Calculations on triclinic BaAl2TeBr6 (No. 1) with r2SCAN+rVV10 yield a crystallographic density Dx of 3.81 g/cc and an E_coh per atom of 3.61 eV per atom. With r2SCAN+rVV10, we obtain for Li5Cu2Ge2 (P-3m1) a crystallographic density Dx of 4.17 g/cc, an energy above the lowest-energy combination of other phases of 1 meV atom⁻¹, an E_coh per atom of 3.03 eV per atom and a D(EF) of 0.14 per eV per atom. Calculations on SrNiN (P42/mmc) with r2SCAN yield a crystallographic density Dx of 5.36 g/cc and an E_coh per atom of 4.38 eV per atom. With r2SCAN+rVV10, we obtain for orthorhombic TiCuGaSi (No. 47) a crystallographic density Dx of 6.42 g/cc, an E_coh per atom of 4.60 eV per atom and a D(EF) of 0.285 per eV per atom. With r2SCAN, we obtain for rhombohedral CaSn2 (No. 166) a crystallographic density Dx of 4.88 g/cc, an E_coh per atom of 3.42 eV per atom and a D(EF) of 0.169 per eV per atom. With r2SCAN+rVV10, we obtain for c-boron arsenide a crystallographic density Dx of 5.23 g/cc, an energy above the lowest-energy combination of other phases of 7 meV atom⁻¹ and an E_coh per atom of 4.80 eV per atom. Experimentally, BAs (F-43m) has a density of 5.22 g/cm³. With r2SCAN, we obtain for trigonal BaAg2MgV2O8 (No. 147) a crystallographic density Dx of 5.32 g/cc, an energy above the lowest-energy combination of other phases of -9 meV atom⁻¹ and an E_coh per atom of 5.32 eV per atom. With r2SCAN, we obtain for Cs2CdTiSe4 (C2/c) a crystallographic density Dx of 4.37 g/cc, an energy above the lowest-energy combination of other phases of 34 meV atom⁻¹ and an E_coh per atom of 3.46 eV per atom. With r2SCAN, we obtain for orthorhombic Nb3B2N (No. 65) a crystallographic density Dx of 7.69 g/cc, an energy above the lowest-energy combination of other phases of 80 meV atom⁻¹, an E_coh per atom of 7.01 eV per atom and a D(EF) of 0.41 per eV per atom. Calculations on Ir5Zn2GaB2 (P4/mbm) with r2SCAN yield a crystallographic density Dx of 15.52 g/cc, an energy above the lowest-energy combination of other phases of 21 meV atom⁻¹, an E_coh per atom of 5.70 eV per atom and a D(EF) of 0.22 per eV per atom. With PBEsol, we obtain for Li6BaZn2 (P-3m1) a crystallographic density Dx of 2.64 g/cc and a D(EF) of 0.55 per eV per atom. Calculations on CsNbI6 (F-43m) with r2SCAN+rVV10 yield a crystallographic density Dx of 4.46 g/cc, an energy above the lowest-energy combination of other phases of 48 meV atom⁻¹ and an E_coh per atom of 2.85 eV per atom. Calculations on NbO(PO4) (Cc) with r2SCAN yield a crystallographic density Dx of 3.76 g/cc, an energy above the lowest-energy combination of other phases of 11 meV atom⁻¹ and an E_coh per atom of 6.11 eV per atom. Calculations on CsCl-type HoZn with r2SCAN yield a crystallographic density Dx of 8.70 g/cc, an energy above the lowest-energy combination of other phases of -34 meV atom⁻¹ and a D(EF) of 0.95 per eV per atom. Calculations on tetragonal NaZn4P3 (No. 123) with rev-vdW-DF2 yield a crystallographic density Dx of 4.11 g/cc. Calculations on rhombohedral Ti2B2N (No. 166) with r2SCAN yield a crystallographic density Dx of 4.88 g/cc, an energy above the lowest-energy combination of other phases of 72 meV atom⁻¹, an E_coh per atom of 6.68 eV per atom and a D(EF) of 0.34 per eV per atom.